Computed values

1. La2Fe2CoPtB4 [C222]: r2SCAN D(E) averaged from about 0.2 eV below to about 0.2 eV above E_F 0.457 states/eV per atom